Simulation summary

With r2SCAN, we obtain for the (100) surface of LaMn2GeSi in I4mm (8.0 Å film) a density of states within about 0.2 eV of the Fermi energy of 0.621 states/eV per atom, a spin polarization P close to the Fermi level of -21.29 % and a largest local magnetic moment (spin contribution) of 4.149 μB. Calculations on a film, in (110) orientation, of Cu2Nb (about 10 Å thick ({100} on the underlying cubic axes), with Ag for the outermost Cu) with vdW-DF-cx yield a density of states within about 0.2 eV of the Fermi energy of 0.733 states/eV per atom. Calculations on ordered Sn0.25Ge0.75 in #63 with vdW-DF3-opt1 yield a density of states within about 0.2 eV of the Fermi energy of 0.051 states/eV per atom. With PBEsol, we obtain for Ag2BaGe2 (100) in #139 (9.1 Å film) a density of states within about 0.2 eV of the Fermi energy of 0.432 states/eV per atom. Calculations on ordered Nb2W2.5Mo0.5 in #123 with r2SCAN+SOC yield a density of states within about 0.2 eV of the Fermi energy of 0.485 states/eV per atom. Calculations on AuBaMgZn (11-20) in #160 (7.0 Å film) with mBEEF (remark: doubtful) yield a density of states within about 0.2 eV of the Fermi energy of 0.591 states/eV per atom. With vdW-DF2, we obtain for Pt6Zn5Zr (010) in #65 (12.0 Å film) a density of states within about 0.2 eV of the Fermi energy of 0.505 states/eV per atom. Calculations on AgMnZn in #129 with optPBE-vdW yield a density of states within about 0.2 eV of the Fermi energy of 0.575 states/eV per atom. With r2SCAN+SOC, we obtain for CMo2N2Ta (11-20) in #187 (4.3 Å film) a density of states within about 0.2 eV of the Fermi energy of 0.614 states/eV per atom. Calculations on a (100) film of MnCoSn4 (about 10 Å thick, with In for the outermost Sn) with PBEsol yield a density of states within about 0.2 eV of the Fermi energy of 0.826 states/eV per atom, a spin polarization P close to the Fermi level of -22.32 % and a largest local magnetic moment (spin contribution) of 3.418 μB. With PBEsol, we obtain for the (001) surface of Ta4SiSe8 in F-43m (15.5 Å film) a density of states within about 0.2 eV of the Fermi energy of 0.419 states/eV per atom. With v2-sregTM, we obtain for the (100) surface of Sr2Pd2Bi3 in C2/m (15.9 Å film) a density of states within about 0.2 eV of the Fermi energy of 0.364 states/eV per atom. Calculations on AuBaSn3 (100) in #107 (10.0 Å film) with r2SCAN (remark: doubtful) yield a density of states within about 0.2 eV of the Fermi energy of 0.292 states/eV per atom. Calculations on HfPd3 (0001) in #166 (18.3 Å film) with TM yield a density of states within about 0.2 eV of the Fermi energy of 0.153 states/eV per atom. Calculations on AsBiRh2 (100) in #14 (7.6 Å film) with r2SCAN yield a density of states within about 0.2 eV of the Fermi energy of 0.641 states/eV per atom. Calculations on a film, in (010) orientation, of NiPt5 (about 12 Å thick, with Cu for the outermost Pt) with HSE06 (remark: doubtful) yield a density of states within about 0.2 eV of the Fermi energy of 0.322 states/eV per atom.